At the HSE06 on r2SCAN geometries level, a Zn atom (neighbours O at 1.86, 1.87 and 1.97 Å; nearest metal Zn at 2.91 Å; 2.49 Å from the defect) at an O vacancy (charge +2; the missing O was bonded to 4 Zn; nearest metals Zn at 1.9 Å, Zn at 2.2 Å, Zn at 2.5 Å, Zn at 2.5 Å and Zn at 3.3 Å) in amorphous ternary oxide containing indium and zinc in a mole ratio of 1 to 5 (remark: such values missed their lab check; a learned potential made the glass) shows a ⁶⁷Zn NQCC (C_Q) of 52.7 MHz and an electric-field-gradient (EFG) asymmetry η of 0.55.
According to HSE06 on r2SCAN geometries, a Zn atom (bonded to 4 O; to 5 O without the defect; 3.74 Å from the defect) at an O vacancy with one H 4.2 Å away (charge -1; as H on metal; the missing O was bonded to 2 In, 1 Ga and 1 Zn; the metals nearest to the vacant site are In at 1.6 Å, In at 2.0 Å, Zn at 2.2 Å, Ga at 3.3 Å and Ga at 3.4 Å) in InGaZnO<sub>4</sub> in the amorphous state (remark: such values missed their lab check; a learned potential made the glass; metals trap two of the electrons, and in HSE06 such forms are almost never as stable as charge +1; the sign means little, as η is near 1) has a ⁶⁷Zn NQCC (C_Q) of 18.3 MHz.
At the LAK on r2SCAN geometries level, a Zn atom (bonded to 4 O; 2.46 Å from the defect) at interstitial H (charge -1; as a hydroxyl; nearest metals Ga at 2.3 Å, Zn at 2.5 Å, In at 2.6 Å, In at 2.8 Å and Zn at 2.8 Å) in In-Ga-Zn oxide (amorphous, 3:1:2 metal atomic ratio) (remark: such values missed their lab check; a learned potential made the glass; it may ionize in a larger cell; metals trap two of the electrons, and in HSE06 such forms are almost never as stable as charge +1) shows a ⁶⁷Zn NQCC (C_Q) of 14.7 MHz.
According to HSE06 on r2SCAN geometries, a Zn atom (bonded to 5 O; 2.43 Å from the defect) at interstitial H (charge +1; as a hydroxyl; nearest metals Zn at 2.4 Å, Zn at 2.4 Å, Zn at 2.4 Å, Zn at 2.6 Å and In at 2.7 Å) in amorphous In-Ga-Zn oxide (In:Ga:Zn = 1:1:4) (remark: such values missed their lab check; a learned potential made the glass; includes a lasting rearrangement of the glass) has a ⁶⁷Zn NQCC (C_Q) of 22.3 MHz.
At the HSE06 on r2SCAN geometries level, a Zn atom (bonded to 4 O; 2.85 Å from the defect) at interstitial H (charge +1; as a hydroxyl; nearest metals Zn at 2.3 Å, Zn at 2.3 Å, Zn at 2.6 Å, Zn at 2.9 Å and In at 3.0 Å) in amorphous ternary oxide containing indium and zinc in a mole ratio of 1 to 1 (remark: such values missed their lab check; a learned potential made the glass; the sign means little, as η is near 1) shows a ⁶⁷Zn NQCC (C_Q) of 21.6 MHz.
According to LAK on r2SCAN geometries, a Zn atom (bonded to 4 O; 2.58 Å from the defect) at interstitial H (charge +1; as a hydroxyl; nearest metals Zn at 2.4 Å, Zn at 2.4 Å, Zn at 2.5 Å, Zn at 2.6 Å and Zn at 2.8 Å) in amorphous ternary oxide containing gallium and zinc in a mole ratio of 1 to 5 (remark: such values missed their lab check; a learned potential made the glass; includes a lasting rearrangement of the glass) has a ⁶⁷Zn NQCC (C_Q) of -16.9 MHz.
At the HSE06 on r2SCAN geometries level, a Zn atom (bonded to 5 O; 3.69 Å from the defect) at an O vacancy (charge 0; the missing O was bonded to 1 In and 3 Zn; nearest metals In at 1.7 Å, Zn at 1.8 Å, Zn at 2.1 Å, Zn at 2.5 Å and In at 3.3 Å) in amorphous ternary oxide containing indium and zinc in a mole ratio of 1 to 3 (remark: such values missed their lab check; a learned potential made the glass; it may ionize in a larger cell) shows a ⁶⁷Zn NQCC (C_Q) of 11.5 MHz.
At the r2SCAN meta-GGA level, a Zn atom (bonded to 4 O; 3.43 Å from the defect) at an O vacancy holding one H (charge -1; as H on metal; the missing O was bonded to 1 Ga and 3 Zn; nearest metals Zn at 1.3 Å, Ga at 1.7 Å, Zn at 2.0 Å, Zn at 2.1 Å and Zn at 3.2 Å) in amorphous ternary oxide containing gallium and zinc in a mole ratio of 1 to 2 (remark: such values missed their lab check; a learned potential made the glass; it may ionize in a larger cell; metals trap two of the electrons, and in HSE06 such forms are almost never as stable as charge +1) shows a ⁶⁷Zn NQCC (C_Q) of 18.8 MHz and an electric-field-gradient (EFG) asymmetry η of 0.51.
At the r2SCAN meta-GGA level, a Zn atom (bonded to 4 O; to 5 O without the defect; 3.38 Å from the defect) at interstitial H (charge -1; as H on metal; nearest metals Zn at 1.7 Å, Zn at 1.7 Å, Ga at 2.9 Å, Zn at 3.1 Å and Ga at 3.4 Å) in In-Ga-Zn oxide (amorphous, 1:3:6 metal atomic ratio) (remark: such values missed their lab check; a learned potential made the glass; usually not the lowest form at this charge) shows a ⁶⁷Zn NQCC (C_Q) of -13.7 MHz and an electric-field-gradient (EFG) asymmetry η of 0.87.
According to LAK on r2SCAN geometries, a Zn atom (bonded to 4 O; 3.00 Å from the defect) at an O vacancy (charge +2; the missing O was bonded to 2 In and 1 Ga; nearest metals In at 2.3 Å, Ga at 2.6 Å, In at 2.8 Å, Zn at 3.0 Å and In at 3.8 Å) in amorphous In-Ga-Zn oxide (In:Ga:Zn = 4:1:1) (remark: such values missed their lab check; a learned potential made the glass) has a ⁶⁷Zn NQCC (C_Q) of -27.4 MHz.
According to HSE06 on r2SCAN geometries, a Zn atom (bonded to 5 O; to 4 O without the defect; 2.74 Å from the defect) at an O vacancy (charge +2; the missing O was bonded to 4 Zn; nearest metals Zn at 2.3 Å, Zn at 2.5 Å, Zn at 2.7 Å, Zn at 2.7 Å and Ga at 3.3 Å) in amorphous ternary oxide containing gallium and zinc in a mole ratio of 1 to 1 (remark: such values missed their lab check; a learned potential made the glass) has a ⁶⁷Zn NQCC (C_Q) of -30.8 MHz.
At the r2SCAN meta-GGA level, a Zn atom (bonded to 5 O at 2.01 to 2.22 Å) in amorphous ternary oxide containing indium and zinc in a mole ratio of 1 to 2 (sample 5, generated by quenching, no defect introduced) (remark: such values missed their lab check; a learned potential made the glass) shows a ⁶⁷Zn NQCC (C_Q) of 24.3 MHz and an electric-field-gradient (EFG) asymmetry η of 0.21.
According to HSE06 on r2SCAN geometries, a Zn atom (bonded to 5 O at 1.93 to 2.37 Å) in In-Ga-Zn oxide (amorphous, 3:2:1 metal atomic ratio) (sample 6, generated by quenching, no defect introduced) (remark: such values missed their lab check; a learned potential made the glass) has a ⁶⁷Zn NQCC (C_Q) of 30.8 MHz.
According to HSE06 on r2SCAN geometries, a Zn atom (bonded to 4 O; 3.36 Å from the defect) at interstitial H (charge -1; as H on metal; nearest metals Ga at 1.6 Å, Zn at 1.8 Å, Ga at 3.0 Å, Ga at 3.1 Å and Ga at 3.2 Å) in amorphous ternary oxide containing gallium and zinc in a mole ratio of 2 to 1 (remark: such values missed their lab check; a learned potential made the glass; usually not the lowest form at this charge; includes a lasting rearrangement of the glass) has a ⁶⁷Zn NQCC (C_Q) of 19.6 MHz.
At the LAK on r2SCAN geometries level, a Zn atom (bonded to 4 O; 3.89 Å from the defect) at an O vacancy with one H 3.1 Å away (charge -1; as H on metal; the missing O was bonded to 3 Ga; the metals nearest to the vacant site are Ga at 1.6 Å, Ga at 2.3 Å, Ga at 2.6 Å, Ga at 3.0 Å and Zn at 3.2 Å) in In-Ga-Zn oxide (amorphous, 1:4:1 metal atomic ratio) (remark: such values missed their lab check; a learned potential made the glass; it may ionize in a larger cell; metals trap two of the electrons, and in HSE06 such forms are almost never as stable as charge +1; includes a lasting rearrangement of the glass) shows a ⁶⁷Zn NQCC (C_Q) of 23.7 MHz.
According to HSE06 on r2SCAN geometries, a Zn atom (neighbours O at 1.95, 1.96 and 1.97 Å; H at 1.70 Å; nearest metal Ga at 2.96 Å; 1.7 Å from the defect) at interstitial H (charge -1; as H on metal; nearest metals Zn at 1.7 Å, Ga at 1.7 Å, Ga at 2.6 Å, Ga at 2.6 Å and Ga at 3.3 Å) in amorphous Ga-Zn oxide (Ga:Zn = 5:1) (remark: such values missed their lab check; a learned potential made the glass; usually not the lowest form at this charge) has a ⁶⁷Zn NQCC (C_Q) of 25.6 MHz and an electric-field-gradient (EFG) asymmetry η of 0.40.
At the r2SCAN meta-GGA level, a Zn atom (bonded to 4 O; 3.79 Å from the defect) at an O vacancy holding one H (charge +1; as H on metal; the missing O was bonded to 2 In and 1 Zn; nearest metals Zn at 1.8 Å, In at 2.1 Å, In at 2.6 Å, In at 3.7 Å and Zn at 3.8 Å) in amorphous ternary oxide containing indium and zinc in a mole ratio of 2 to 1 (remark: such values missed their lab check; a learned potential made the glass; includes a lasting rearrangement of the glass) shows a ⁶⁷Zn NQCC (C_Q) of 37.5 MHz and an electric-field-gradient (EFG) asymmetry η of 0.78.
According to HSE06 on r2SCAN geometries, a Zn atom (bonded to 4 O at 1.90 to 2.08 Å) in In-Ga-Zn oxide (amorphous, 2:1:3 metal atomic ratio) (sample 3, generated by quenching, no defect introduced) (remark: such values missed their lab check; a learned potential made the glass; the sign means little, as η is near 1) has a ⁶⁷Zn NQCC (C_Q) of 17.8 MHz.
According to LAK on r2SCAN geometries, a Zn atom (bonded to 5 O; 3.85 Å from the defect) at interstitial H (charge +1; as a hydroxyl; nearest metals Ga at 2.4 Å, Ga at 2.5 Å, Zn at 2.9 Å, In at 3.1 Å and Ga at 3.2 Å) in In-Ga-Zn oxide (amorphous, 1:2:1 metal atomic ratio) (remark: such values missed their lab check; a learned potential made the glass) has a ⁶⁷Zn NQCC (C_Q) of -13.4 MHz.
At the HSE06 on r2SCAN geometries level, a Zn atom (bonded to 5 O at 1.98 to 2.47 Å) in In-Ga-Zn oxide (amorphous, 5:1:6 metal atomic ratio) (sample 6, generated by quenching, no defect introduced) (remark: such values missed their lab check; a learned potential made the glass) shows a ⁶⁷Zn NQCC (C_Q) of -23.4 MHz.
According to r2SCAN meta-GGA, a Zn atom (bonded to 4 O and 1 H; to 4 O without the defect; 1.78 Å from the defect) at interstitial H (charge -1; as H on metal; nearest metals Ga at 1.6 Å, Zn at 1.8 Å, Ga at 3.1 Å, In at 3.2 Å and Ga at 3.3 Å) in In-Ga-Zn oxide (amorphous, 1:3:2 metal atomic ratio) (remark: such values missed their lab check; a learned potential made the glass; usually not the lowest form at this charge) has a ⁶⁷Zn NQCC (C_Q) of 14.5 MHz and an electric-field-gradient (EFG) asymmetry η of 0.71.
At the r2SCAN meta-GGA level, a Zn atom (bonded to 4 O at 1.97 to 2.04 Å) in In-Ga-Zn oxide (amorphous, 5:1:3 metal atomic ratio) (sample 5, generated by quenching, no defect introduced) (remark: such values missed their lab check; a learned potential made the glass; the sign means little, as η is near 1) shows a ⁶⁷Zn NQCC (C_Q) of 9.6 MHz and an electric-field-gradient (EFG) asymmetry η of 0.98.
According to HSE06 on r2SCAN geometries, a Zn atom (bonded to 4 O; 3.82 Å from the defect) at an O vacancy holding two H (charge 0; as two H on metals; the missing O was bonded to 1 In, 1 Ga and 1 Zn; nearest metals Ga at 1.7 Å, Zn at 2.1 Å, In at 2.2 Å, Zn at 3.4 Å and Ga at 3.5 Å) in In-Ga-Zn oxide (amorphous, 2:1:2 metal atomic ratio) (remark: such values missed their lab check; a learned potential made the glass; the sign means little, as η is near 1) has a ⁶⁷Zn NQCC (C_Q) of -22.8 MHz.
At the LAK on r2SCAN geometries level, a Zn atom (bonded to 4 O; 3.39 Å from the defect) at interstitial H (charge -1; as a hydroxyl; nearest metals Zn at 2.5 Å, Zn at 2.5 Å, Zn at 2.7 Å, Ga at 2.8 Å and In at 3.1 Å) in In-Ga-Zn oxide (amorphous, 1:1:2 metal atomic ratio) (remark: such values missed their lab check; a learned potential made the glass; it may ionize in a larger cell; metals trap two of the electrons, and in HSE06 such forms are almost never as stable as charge +1; includes a lasting rearrangement of the glass) shows a ⁶⁷Zn NQCC (C_Q) of 20.5 MHz.